{"formula": "LaPdAgIn", "sg": "R3m, rhombohedral", "xc": "DFT-r2SCAN", "permittivity at 633 nm (ε1)": -3.8, "permittivity at 633 nm (ε2)": 8.9}
{"formula": "YCu8Zn4", "sg": "I4/mmm, tetragonal", "xc": "DFT-r2SCAN", "permittivity at 633 nm (ε1)": -17, "permittivity at 633 nm (ε2)": 11}